First-principles data

orthorhombic HRhS2 (No. 31), freestanding sheet, 3 ML by TM => hole mass (harmonic mean over directions) 1.141 m_e
hexagonal Nb3Se4 (0001) surface (No. 176), slab thickness = 5.1 Å by DFT (PBEsol) => work function 4.4 eV